Simulation summary

Compound & Space group & System & Method & Shortest F–Ga bond length, q = -2 [Å] & Distance of the F atom from the lattice site, charge -2 [Å] \\
\hline
zinc-blende GaP & F-43m & F on P's site & DD-RSH-CAM & 1.82 & 1.31 \\